{"compound": "BrF5MoTl3", "space_group": "Cm", "method": "r2SCAN+U", "formation enthalpy [eV/atom]": -2.08}
{"compound": "GaAl4As5", "space_group": "I-4", "method": "r2SCAN+rVV10", "formation enthalpy [eV/atom]": -0.57}
{"compound": "Rb4Hf2(O2)F10", "space_group": "Pnnm", "method": "r2SCAN+rVV10", "formation enthalpy [eV/atom]": -3.43}
{"compound": "CsCu2Se2", "space_group": "I4/mmm", "method": "r²SCAN", "formation enthalpy [eV/atom]": -0.66}
{"compound": "ScTe", "space_group": "R-3m", "method": "r2SCAN+rVV10", "formation enthalpy [eV/atom]": -1.35}
{"compound": "Ga6Mg5O14", "space_group": "P-1", "method": "r²SCAN", "formation enthalpy [eV/atom]": -2.45}
{"compound": "SbTe3", "space_group": "Im-3m", "method": "r2SCAN+rVV10", "formation enthalpy [eV/atom]": 0.04}
{"compound": "BTaW2", "space_group": "Cmcm", "method": "r²SCAN", "formation enthalpy [eV/atom]": -0.44}
{"compound": "CsMo3S3", "space_group": "P63/m", "method": "r²SCAN", "formation enthalpy [eV/atom]": -0.98}
{"compound": "Ge3Si4Sr", "space_group": "R-3m", "method": "r²SCAN", "formation enthalpy [eV/atom]": -0.17}
{"compound": "Sr4SnO6", "space_group": "R-3c", "method": "HSE06", "formation enthalpy [eV/atom]": -2.53}
{"compound": "ordered W0.5Mo0.5Se2", "space_group": "P-6m2", "method": "r2SCAN+rVV10", "formation enthalpy [eV/atom]": -0.68}
{"compound": "Mo3Re3Tc2Zr4", "space_group": "Amm2", "method": "r²SCAN", "formation enthalpy [eV/atom]": -0.29}
{"compound": "AsKO7P2", "space_group": "C2/c", "method": "r²SCAN", "formation enthalpy [eV/atom]": -2.09}
{"compound": "Ga2Ir2Si", "space_group": "P-3m1", "method": "PBEsol", "formation enthalpy [eV/atom]": -0.47}
{"compound": "LiSbO2", "space_group": "Pbcn", "method": "r2SCAN+rVV10", "formation enthalpy [eV/atom]": -1.77}